{"compound": "Sn5PbO8", "space_group": "P-1", "method": "r²SCAN", "theoretical band-gap energy [eV]": 1.53}
{"compound": "InLu3S", "space_group": "Pm-3m", "system": "in the Sc3InS lattice", "method": "HSE06", "theoretical band-gap energy [eV]": 0.00}
{"compound": "WPt", "space_group": "Pmma", "system": "on the lattice of VPt", "method": "HSE06", "theoretical band-gap energy [eV]": 0.00}
{"compound": "MgPt2Cd", "space_group": "I4/mmm", "method": "HSE06", "theoretical band-gap energy [eV]": 0.00}
{"compound": "HgCaSrGe", "space_group": "I-4m2", "method": "r²SCAN", "theoretical band-gap energy [eV]": 0.15}
{"compound": "ZrO2", "space_group": "C2/m", "system": "on the lattice of SnO2", "method": "HSEsol", "theoretical band-gap energy [eV]": 5.57, "lab value": "unstrained ZrO2 (phase not stated): band gap = 5.8 eV"}
{"compound": "ordered Ta0.25Nb0.75NO", "space_group": "Cm", "method": "r²SCAN", "theoretical band-gap energy [eV]": 2.12}
{"compound": "Zn3Ni2Rh", "space_group": "P4/mmm", "method": "PBEsol+DMFT", "theoretical band-gap energy [eV]": 0.00}
{"compound": "GaNi2Y2", "space_group": "Immm", "system": "+1.5% biaxial strain parallel to (001)", "method": "LDA", "theoretical band-gap energy [eV]": 0.00}
{"compound": "ordered Hf0.5Zr0.5O2", "space_group": "I-4m2", "system": "at a pressure of 10 GPa", "method": "WC", "theoretical band-gap energy [eV]": 4.06}
{"compound": "ordered In0.5Ga0.5P0.5Sb0.5", "space_group": "Pmn2_1", "system": "in the InGaAsSb lattice", "method": "N12-SX", "theoretical band-gap energy [eV]": 0.00}
{"compound": "AlCsSbH", "space_group": "R3m", "system": "in the RbAlSbH lattice", "method": "B1WC", "theoretical band-gap energy [eV]": 2.60}
{"compound": "MgZnZr6O2", "space_group": "Fm-3m", "method": "HSE12", "theoretical band-gap energy [eV]": 0.00}
{"compound": "In4Ga2P3As3", "space_group": "P3m1", "system": "at 4 GPa", "method": "r2SCAN50", "theoretical band-gap energy [eV]": 3.33}
{"compound": "Rb2H4SeSI2", "space_group": "Pmm2", "method": "LDA", "theoretical band-gap energy [eV]": 3.24}
{"compound": "AgTaO3 (silver tantalate)", "space_group": "C2/m", "system": "+1.6% biaxial strain parallel to (010)", "method": "HSE06", "theoretical band-gap energy [eV]": 3.19}